Simulation summary

pristine (110) surface of rutile TiO2, ordered monolayer of the alcohol C4H10O (R-OH → RO* + H*, R = butyl, H* on a surface anion) by BEEF-vdW on rev-vdW-DF2 geometries (remark: not checked against measurements; sensitive to the slab's thickness; a small difference, which magnifies errors; at one density or more, protons moved, so the layer isn't quite the equation's product) -> reaction energy per added molecule (on going from 2.61 to 3.49 per nm², negative if favourable) -1.2 eV
unmodified AlN (10-10) surface, ordered monolayer of the carboxylic acid C12H24O3 (R-COOH → RCOO* + H*, R = 11-hydroxyundecyl, H* on a surface anion) by r2SCAN+rVV10 on rev-vdW-DF2 geometries (remark: not checked against measurements; a small difference, which magnifies errors) -> reaction energy per added molecule (on going from 2.59 to 3.24 per nm², negative if favourable) -5.8 eV, reaction energy per added molecule (on going from 3.24 to 4.32 per nm², negative if favourable) -3.8 eV
clean Al(111), ordered monolayer of the carboxylic acid C3H6O2 (R-COOH → RCOO* + ½ H2, R = ethyl) by BEEF-vdW on rev-vdW-DF2 geometries (remark: not checked against measurements; a thicker slab binds a little more weakly; a small difference, which magnifies errors) -> reaction energy per added molecule (on going from 3.63 to 4.15 per nm², negative if favourable) -1.8 eV, reaction energy per added molecule (on going from 4.15 to 4.84 per nm², negative if favourable) -1.7 eV
bare monoclinic HfO2(001), ordered monolayer of the phosphonic acid C6H2F5O3P (R-PO(OH)2 → RPO3H* + H*, R = pentafluorophenyl, H* on a surface anion) by rev-vdW-DF2 (remark: not checked against measurements; the surface may rebuild to a lower form; a small difference, which magnifies errors; at one density or more, protons moved, so the layer isn't quite the equation's product; at one density or more, includes a rearrangement of the surface) -> reaction energy per added molecule (on going from 2.53 to 3.79 per nm², negative if favourable) -2.5 eV
pristine (110) surface of rutile SnO2, ordered monolayer of the thiol C11H25NS (R-SH → RS* + H*, R = 11-aminoundecyl, H* on a surface anion) by BEEF-vdW on rev-vdW-DF2 geometries (remark: not checked against measurements; sensitive to the slab's thickness; a small difference, which magnifies errors) -> reaction energy per added molecule (on going from 2.33 to 3.11 per nm², negative if favourable) -1.9 eV, reaction energy per added molecule (on going from 3.11 to 4.66 per nm², negative if favourable) -0.5 eV
clean wurtzite ZnO(10-10), ordered monolayer of the thiol C6H6S (R-SH → RS* + H*, R = phenyl, H* on a surface anion) by optB88-vdW on rev-vdW-DF2 geometries (remark: not checked against measurements; a small difference, which magnifies errors) -> reaction energy per added molecule (on going from 2.39 to 2.98 per nm², negative if favourable) -2.3 eV, reaction energy per added molecule (on going from 2.98 to 3.98 per nm², negative if favourable) -1.9 eV
clean Ag(111), ordered monolayer of the thiol C12H23F3S (R-SH → RS* + ½ H2, R = 12,12,12-trifluorododecyl) by rev-vdW-DF2 (remark: not checked against measurements; without the metal adatoms that real thiolates bind; a small difference, which magnifies errors) -> reaction energy per added molecule (on going from 3.47 to 3.97 per nm², negative if favourable) -1.3 eV, reaction energy per added molecule (on going from 3.97 to 4.63 per nm², negative if favourable) -1.8 eV
unmodified TiC (100) surface, ordered monolayer of the carboxylic acid C13H26O2 (R-COOH → RCOO* + ½ H2, R = dodecyl) by rev-vdW-DF2 (remark: not checked against measurements; a small difference, which magnifies errors) -> reaction energy per added molecule (on going from 3.57 to 4.29 per nm², negative if favourable) -2.1 eV, reaction energy per added molecule (on going from 4.29 to 5.36 per nm², negative if favourable) -1.4 eV